Computed values

formula & space group & case & functional & remark & result \\
\hline
ZnSi$_{2}$O$_{5}$(0 0 1) surface & Cmcm & 4.9 Å film & r²SCAN & - & mean distance to the closest neighbouring atom 1.665 angstrom; slab thickness d between the centres of the outermost atoms 4.062 angstrom; minimum nearest-neighbour distance 1.565 angstrom \\
CrB-type MnB(0 0 1) surface & - & 13.2 Å film & r²SCAN & - & mean distance to the closest neighbouring atom 1.968 angstrom; slab thickness d between the centres of the outermost atoms 11.82 angstrom; minimum nearest-neighbour distance 1.758 angstrom \\
Ni$_{3}$Fe(11-20) surface & R-3m & 4.9 Å film & GGA-PBEsol & - & mean distance to the closest neighbouring atom 2.373 angstrom; slab thickness d between the centres of the outermost atoms 3.625 angstrom; minimum nearest-neighbour distance 2.357 angstrom \\
YAuO$_{2}$(10-10) surface & P6$_{3}$/mmc & 6.1 Å film & r²SCAN & - & mean distance to the closest neighbouring atom 2.052 angstrom; slab thickness d between the centres of the outermost atoms 4.993 angstrom; minimum nearest-neighbour distance 2.011 angstrom \\
Na$_{3}$LaCl$_{6}$(11-20) surface & R-3 & 3.5 Å film & HSE & - & mean distance to the closest neighbouring atom 2.704 angstrom; slab thickness d between the centres of the outermost atoms 4.297 angstrom; minimum nearest-neighbour distance 2.685 angstrom \\
Y4N3 & I4/mmm & (100) surface, 7.3 Å film & r²SCAN & - & mean distance to the closest neighbouring atom 2.374 angstrom; slab thickness d between the centres of the outermost atoms 5.153 angstrom; minimum nearest-neighbour distance 2.335 angstrom \\
K$_{3}$Cl$_{2}$I(11-20) surface & P-3m1 & 4.6 Å film & HSE & - & mean distance to the closest neighbouring atom 3.055 angstrom; slab thickness d between the centres of the outermost atoms 3.080 angstrom; minimum nearest-neighbour distance 2.985 angstrom \\
RhPt(10-11) surface & R-3m & 9.4 Å film & r²SCAN & - & mean distance to the closest neighbouring atom 2.662 angstrom; slab thickness d between the centres of the outermost atoms 8.598 angstrom; minimum nearest-neighbour distance 2.605 angstrom \\
MgCd2STe2 & Cm & (010) surface, 8.8 Å film & HSE & - & mean distance to the closest neighbouring atom 2.565 angstrom; slab thickness d between the centres of the outermost atoms 7.367 angstrom; minimum nearest-neighbour distance 2.369 angstrom \\
FePd6Zn5 & C2/m & (100) surface, 6.5 Å film & r²SCAN & - & mean distance to the closest neighbouring atom 2.595 angstrom; slab thickness d between the centres of the outermost atoms 4.493 angstrom; minimum nearest-neighbour distance 2.548 angstrom \\
Ti$_{2}$Si(10-10) surface & P6$_{3}$/mmc & 7.6 Å film & r²SCAN & - & mean distance to the closest neighbouring atom 2.563 angstrom; slab thickness d between the centres of the outermost atoms 6.439 angstrom; minimum nearest-neighbour distance 2.524 angstrom \\
Cd$_{5}$HgTe$_{6}$(1 0 0) surface & C2 & 20.7 Å film & HSE & - & mean distance to the closest neighbouring atom 2.813 angstrom; slab thickness d between the centres of the outermost atoms 19.02 angstrom; minimum nearest-neighbour distance 2.777 angstrom \\
LiMoOsAl & F-43m & (110) surface, 8.5 Å film & r²SCAN & - & mean distance to the closest neighbouring atom 2.544 angstrom; slab thickness d between the centres of the outermost atoms 8.414 angstrom; minimum nearest-neighbour distance 2.469 angstrom \\
AuSn4 & - & (010) film, about 12 Å thick, with In for the outermost Sn & GGA-PBEsol & - & mean distance to the closest neighbouring atom 2.850 angstrom; thickness between the outermost atoms 8.830 angstrom; d$_{NN}$ between a substituted site and the rest of the film 2.891 angstrom \\
Mg8La & - & (110) film, about 14 Å thick ({100} on the underlying cubic axes), with Ca for the outermost Mg & GGA-PBEsol & - & mean distance to the closest neighbouring atom 3.169 angstrom; thickness between the outermost atoms 12.44 angstrom; d$_{NN}$ between a substituted site and the rest of the film 3.386 angstrom \\
Ba$_{2}$AuP(11-20) surface & R3m & 11.4 Å film & HSE & - & mean distance to the closest neighbouring atom 3.001 angstrom; slab thickness d between the centres of the outermost atoms 9.077 angstrom; minimum nearest-neighbour distance 2.824 angstrom \\
orthorhombic PtSi & Pnma & (110) surface, 7.6 Å film & r²SCAN & - & mean distance to the closest neighbouring atom 2.357 angstrom; slab thickness d between the centres of the outermost atoms 6.761 angstrom; minimum nearest-neighbour distance 2.305 angstrom \\
VAu$_{3}$(0001) surface & P6$_{3}$/mmc & 9.2 Å film & GGA-PBEsol & not the ground state & mean distance to the closest neighbouring atom 2.778 angstrom; slab thickness d between the centres of the outermost atoms 7.028 angstrom; minimum nearest-neighbour distance 2.744 angstrom \\
InSb2Se & P-1 & (100) surface, 8.0 Å film & GGA-PBEsol & - & mean distance to the closest neighbouring atom 2.720 angstrom; slab thickness d between the centres of the outermost atoms 7.046 angstrom; minimum nearest-neighbour distance 2.577 angstrom \\
CdHg4Se2Te3 & I-4m2 & (100) surface, 4.5 Å film & r²SCAN & - & mean distance to the closest neighbouring atom 2.673 angstrom; slab thickness d between the centres of the outermost atoms 3.148 angstrom; minimum nearest-neighbour distance 2.589 angstrom \\
Ir$_{2}$Rh & - & (001)-oriented film, about 11 Å thick, with Au for the outermost Rh & GGA-PBEsol & - & mean distance to the closest neighbouring atom 2.668 angstrom; thickness between the outermost atoms 9.943 angstrom; d$_{NN}$ between a substituted site and the rest of the film 2.712 angstrom \\
Ni$_{7}$In$_{3}$(1 0 0) surface & C2/m & 6.5 Å film & r²SCAN & - & mean distance to the closest neighbouring atom 2.547 angstrom; slab thickness d between the centres of the outermost atoms 5.261 angstrom; minimum nearest-neighbour distance 2.446 angstrom \\
Hf$_{2}$NbVN$_{4}$(0 1 0) surface & Cm & 7.8 Å film & r²SCAN & - & mean distance to the closest neighbouring atom 2.057 angstrom; slab thickness d between the centres of the outermost atoms 6.330 angstrom; minimum nearest-neighbour distance 1.923 angstrom \\
TiVC(1 1 0) surface & I4$_{1}$md & 6.4 Å film & r²SCAN & - & mean distance to the closest neighbouring atom 1.998 angstrom; slab thickness d between the centres of the outermost atoms 4.581 angstrom; minimum nearest-neighbour distance 1.935 angstrom \\
MoCr$_{2}$(10-10) surface & P6$_{3}$/mmc & 12.4 Å film & r²SCAN & doubtful: the cells may differ in a second way, such as a distortion that only some of them made, so their differences needn't come from the stated change & mean distance to the closest neighbouring atom 2.417 angstrom; slab thickness d between the centres of the outermost atoms 10.57 angstrom; minimum nearest-neighbour distance 2.218 angstrom \\
Ru$_{3}$PtNi$_{2}$(1 0 0) surface & Pmma & 7.4 Å film & r²SCAN & - & mean distance to the closest neighbouring atom 2.474 angstrom; slab thickness d between the centres of the outermost atoms 5.854 angstrom; minimum nearest-neighbour distance 2.398 angstrom \\
V$_{5}$Mo$_{2}$(1 0 0) surface & C2/m & 9.0 Å film & r²SCAN & - & mean distance to the closest neighbouring atom 2.489 angstrom; slab thickness d between the centres of the outermost atoms 7.822 angstrom; minimum nearest-neighbour distance 2.361 angstrom \\
CaZnAl & - & (100)-oriented film, about 9 Å thick (on the ordered crystal's own axes), with Ga for the outermost Al & GGA-PBEsol & - & mean distance to the closest neighbouring atom 2.777 angstrom; thickness between the outermost atoms 7.041 angstrom; d$_{NN}$ between a substituted site and the rest of the film 2.602 angstrom \\
HfZrSSe3 & Cm & sheet, 2 layers & HSE06+D3 & - & mean distance to the closest neighbouring atom 2.600 angstrom; thickness between the outermost atoms 9.472 angstrom; mean interlayer distance 6.311 angstrom \\
W$_{2}$Ga$_{2}$Al$_{7}$(0 1 0) surface & C2/m & 12.2 Å film & r²SCAN & - & mean distance to the closest neighbouring atom 2.606 angstrom; slab thickness d between the centres of the outermost atoms 11.94 angstrom; minimum nearest-neighbour distance 2.575 angstrom \\
LiTaO$_{3}$(0 1 0) surface & Cmcm & 15.1 Å film & GGA-PBEsol & - & mean distance to the closest neighbouring atom 1.881 angstrom; slab thickness d between the centres of the outermost atoms 13.56 angstrom; minimum nearest-neighbour distance 1.784 angstrom \\
Au5Zn2Al2 & C2/m & (001) surface, 10.4 Å film & r²SCAN & - & mean distance to the closest neighbouring atom 2.578 angstrom; slab thickness d between the centres of the outermost atoms 8.398 angstrom; minimum nearest-neighbour distance 2.505 angstrom \\